Task: estimate the r2SCAN+D3(BJ) result for Sb substituting for S in Ga4TeSe2S (space group P3m1) (1 in 4).
Answer: lattice constant a 3.846 Å, lattice constant c 15.92 Å, mean distance from the doped site to its 3 nearest neighbours 2.583 Å and change in volume per atom 1.596 %

Task: estimate the r2SCAN result for Nb9Pd26Ge (space group I4/mmm, No. 139).
Answer: lattice constant a 11.70 Å and lattice constant c 8.039 Å

Q: What does r2SCAN give for a substitutional cadmium impurity at the indium site in ordered Ag3In0.5Al0.5 (space group R-3, No. 148) (1 out of 4)?
A: The lattice constant a is 7.711 Å, the lattice constant c is 8.470 Å, the mean distance from the doped site to its 12 nearest neighbours is 2.970 Å and the change in volume per atom is -0.423 %.

Q: What does r2SCAN give for a substitutional lanthanum impurity at the barium site in BaMgTe2O7 (space group Ama2, No. 40) (1 out of 4)?
A: The lattice constant a is 5.620 Å, the lattice constant b is 14.96 Å, the lattice constant c is 7.285 Å, the mean distance from the doped site to its 10 nearest neighbours is 2.755 Å and the change in volume per atom is -1.841 %.

Q: What does r2SCAN give for BaAg2Zn2 (space group Fmmm, No. 69)?
A: The lattice constant a is 6.773 Å, the lattice constant b is 6.804 Å, the lattice constant c is 10.04 Å, the density is 6.942 g/cm³, the mean distance to the nearest neighbour is 2.821 Å and the mean distance from Ag to its 4 nearest neighbours is 2.681 Å.

Q: What does r2SCAN give for Sr2NiPt3SiGe3 (space group P-4m2, No. 115)?
A: The lattice constant a is 4.322 Å, the lattice constant c is 10.11 Å, the density is 9.368 g/cm³, the mean distance to the nearest neighbour is 2.654 Å, the mean distance from Si to its 4 nearest neighbours is 2.484 Å and the mean distance from Ge to its 4 nearest neighbours is 2.490 Å.

Q: What does r2SCAN give for a substitutional tin impurity at the indium site (site 3 of 3) in Cu4In3AlSe8 (space group P1, No. 1) (1 out of 6)?
A: The lattice constant a is 5.756 Å, the lattice constant b is 7.063 Å, the lattice constant c is 10.83 Å, the mean distance from the doped site to its 4 nearest neighbours is 2.721 Å and the change in volume per atom is 0.975 %.

Task: estimate the r2SCAN result for Co5CuGa4 (space group P4/mmm, No. 123) (remark: doubtful).
Answer: lattice constant a 2.889 Å, lattice constant c 13.85 Å, density 9.155 g/cm³, mean distance to the nearest neighbour 2.462 Å and shortest distance between two atoms 2.449 Å